Calculated properties

r2SCAN meta-GGA predicts that MgCdSSe [Pmm2] (at 1 GPa) has a frequency of the lowest Γ-point optical mode (negative values denote imaginary frequencies) of 64.81 cm^-1, an average κ_L at 300 K of 9.316 W/(m K) and an average lattice thermal conductivity of the isotopically pure crystal at 300 K of 9.669 W/(m K).
r2SCAN meta-GGA predicts that Al₃AsInP₃ [P3m1, no. 156] (on the lattice of GaAl3P3As) has an average nearest-neighbour interatomic distance of 2.361 angstrom and an average In-site bond length (4 nearest neighbors) of 2.465 angstrom.
HSE06 hybrid DFT predicts that CdS₂SeTeZn₃ [Pmm2, no. 25] has a frequency of the lowest Γ-point optical mode (negative values denote imaginary frequencies) of 49.93 cm^-1.
DFT-LDA gives Ga₃InP₃Sb [R3m, no. 160] (+1% biaxial strain in the (0001) plane) an E_strain of 2.227 meV per atom and an avg. in-plane stress (+ = tension) of 1.521 GPa.